Simulation summary

single Sn adatom on suspended monolayer 1H (trigonal prismatic) MoS<sub>2</sub> with one Mo site occupied by Re by rev-vdW-DF2 on r2SCAN+rVV10 geometries (remark: not checked against measurements; a trap on the path costs more to leave) => activation energy for penetration of the sheet from the site where it lands 5.23 eV
one V atom on a substrate-free GaS single layer with an isolated S vacancy in the uppermost S plane by HSE06+rVV10 on r2SCAN+rVV10 geometries (remark: not checked against measurements; a trap on the path costs more to leave; from below, a trap on the path costs more to leave) => through-sheet diffusion barrier from above, starting at the landing site 1.87 eV, activation energy for passing through the sheet from below, starting from the landing site 1.19 eV
one N atom on free-standing graphene with a Stone-Wales defect by HSE06-D3(BJ) on r2SCAN+rVV10 geometries (remark: r2SCAN+rVV10 missed the one such barrier measured; bonds of the sheet break open; a trap on the path costs more to leave; only between two bound sites, not for getting free; leaving the opening costs more; partly strain, at r2SCAN+rVV10's lattice constant) => barrier to cross the sheet from the site where it first adsorbs 1.38 eV
one Pb atom on free-standing monolayer GaS with one S vacancy in the upper face by RPBE on r2SCAN+rVV10 geometries (remark: not checked against measurements; assumes that the spin changes freely) => through-sheet diffusion barrier from above, starting at the landing site 2.69 eV, activation energy for passing through the sheet from below, starting from the landing site 1.77 eV
one Mo atom on free-standing monolayer 1H-MoS2 with two neighbouring empty S columns by RPBE on r2SCAN+rVV10 geometries (remark: not checked against measurements; a trap on the path costs more to leave; leaving the opening costs more) => activation energy for penetration of the sheet from the site where it lands 1.59 eV
one Y atom on suspended single-layer 1H-MoTe<sub>2</sub> with one O substituting for Te on the upper side by RPBE on r2SCAN+rVV10 geometries (remark: not checked against measurements; a trap on the path costs more to leave; from below, a trap on the path costs more to leave; assumes that the spin changes freely) => through-sheet diffusion barrier from above, starting at the landing site 1.73 eV, activation energy for passing through the sheet from below, starting from the landing site 0.29 eV
one Pt atom on free-standing pristine monolayer 1H-MoS<sub>2</sub>, at 6% biaxial tension by HSE06+rVV10 on r2SCAN+rVV10 geometries (remark: not checked against measurements; assumes that the spin changes freely) => activation energy for penetration of the sheet from the site where it lands 0.78 eV
one Re atom on free-standing monolayer 1H-WSe2 with two neighbouring empty Se columns by rev-vdW-DF2 on r2SCAN+rVV10 geometries (remark: not checked against measurements; leaving the opening costs more) => activation energy for penetration of the sheet from the site where it lands 0.62 eV
one Sc atom on a substrate-free 1T-TiS<sub>2</sub> single layer with an isolated S vacancy in the upper atomic plane of S by HSE06+rVV10 on r2SCAN+rVV10 geometries (remark: not checked against measurements; a trap on the path costs more to leave) => through-sheet diffusion barrier from above, starting at the landing site 1.30 eV, activation energy for passing through the sheet from below, starting from the landing site 1.82 eV
one Zr atom on free-standing monolayer 1H-MoSe2 with O in place of one Se of the upper face by RPBE on r2SCAN+rVV10 geometries (remark: not checked against measurements; the top is a crossing of two electronic states; a trap on the path costs more to leave; from below, a trap on the path costs more to leave; the highest hop lies on one face, not in the crossing) => through-sheet diffusion barrier from above, starting at the landing site 1.13 eV, activation energy for passing through the sheet from below, starting from the landing site 0.12 eV
lone Cs atom on a free-standing graphene sheet with a 555777-type double vacancy by rev-vdW-DF2 on r2SCAN+rVV10 geometries (remark: not checked against measurements) => activation energy for penetration of the sheet from the site where it lands 14.00 eV
free-standing graphene sheet with one F atom on it and a V<sub>6</sub> pore (one missing hexagon) whose 6 edge atoms are replaced by O by rev-vdW-DF2 on r2SCAN+rVV10 geometries (remark: r2SCAN+rVV10 missed the one such barrier measured; an electronic state is unsure; partly strain, at r2SCAN+rVV10's lattice constant) => barrier to cross the sheet from the site where it first adsorbs 1.64 eV, E<sub>TS</sub> for permeation (relative to the free atom) -0.98 eV, energy at the through-sheet transition state with respect to half a F<sub>2</sub> molecule 0.20 eV, energy relative to an adatom on the pristine sheet, at the transition state for passing through 0.91 eV
one Sr atom on free-standing graphene with a divacancy whose 4 rim atoms are replaced by N and O in turn by rev-vdW-DF2 on r2SCAN+rVV10 geometries (remark: not checked against measurements; leaving the opening costs more) => activation energy for penetration of the sheet from the site where it lands 1.80 eV
Pb adatom on free-standing 1H-MoS<sub>2</sub> monolayer with a θ = 21.8° 5-7 tilt GB featuring Mo-Mo bonds by rev-vdW-DF2 on r2SCAN+rVV10 geometries (remark: not checked against measurements) => activation energy for penetration of the sheet from the site where it lands 4.44 eV
one Cl atom on free-standing monolayer h-BN with a four-atom hole (one B and its three neighbours) by r2SCAN+rVV10 (remark: r2SCAN+rVV10 missed the one such barrier measured; bonds of the sheet break open; only between two bound sites, not for getting free; leaving the opening costs more) => barrier to cross the sheet from the site where it first adsorbs 0.89 eV
one Ta atom on free-standing pristine monolayer 1H-MoS<sub>2</sub>, at 6% biaxial tension by RPBE on r2SCAN+rVV10 geometries (remark: not checked against measurements; the top is a crossing of two electronic states; a trap on the path costs more to leave) => activation energy for penetration of the sheet from the site where it lands 1.33 eV
one Sr atom on a substrate-free 1T-ZrS<sub>2</sub> single layer with an isolated S vacancy in the upper atomic plane of S by HSE06+rVV10 on r2SCAN+rVV10 geometries (remark: not checked against measurements; assumes that the spin changes freely) => through-sheet diffusion barrier from above, starting at the landing site 3.44 eV, activation energy for passing through the sheet from below, starting from the landing site 3.44 eV, E<sub>b</sub> for penetration through the sheet, from the most stable site 3.56 eV
one Mn atom on free-standing monolayer InSe with one Se vacancy in the upper face by r2SCAN+rVV10 (remark: not checked against measurements; a trap on the path costs more to leave; from below, a trap on the path costs more to leave; assumes that the spin changes freely; leaving the opening costs more) => through-sheet diffusion barrier from above, starting at the landing site 0.64 eV, activation energy for passing through the sheet from below, starting from the landing site 0.12 eV
one Cd atom on suspended single-layer 1H-TaS<sub>2</sub> with one O substituting for S on the upper side by RPBE on rev-vdW-DF2 geometries (remark: not checked against measurements) => through-sheet diffusion barrier from above, starting at the landing site 3.81 eV, activation energy for passing through the sheet from below, starting from the landing site 3.90 eV
one Ca atom on free-standing pristine monolayer 1H-MoSe2 by HSE06+rVV10 on r2SCAN+rVV10 geometries (remark: not checked against measurements; assumes that the spin changes freely) => activation energy for penetration of the sheet from the site where it lands 3.66 eV
one Nb atom on free-standing monolayer 1H-WSe2 with a vacancy of one W and all its six Se neighbours by RPBE on r2SCAN+rVV10 geometries (remark: not checked against measurements; the top is a crossing of two electronic states; the empty opening is metastable; leaving the opening costs more) => activation energy for penetration of the sheet from the site where it lands 0.67 eV
single cesium atom on free-standing monolayer 1H-MoS<sub>2</sub> with O in place of both S atoms of one column by HSE06+rVV10 on r2SCAN+rVV10 geometries (remark: not checked against measurements) => activation energy for penetration of the sheet from the site where it lands 11.49 eV
one Br atom on free-standing graphene with a Stone-Wales defect by r2SCAN+rVV10 (remark: r2SCAN+rVV10 missed the one such barrier measured; bonds of the sheet break open; the atom probably desorbs more easily than it passes) => barrier to cross the sheet from the site where it first adsorbs 7.45 eV
one Cs atom on a substrate-free InSe single layer with an isolated Se vacancy in the uppermost Se plane by HSE06+rVV10 on r2SCAN+rVV10 geometries (remark: not checked against measurements; may not be converged) => through-sheet diffusion barrier from above, starting at the landing site 3.32 eV, activation energy for passing through the sheet from below, starting from the landing site 3.45 eV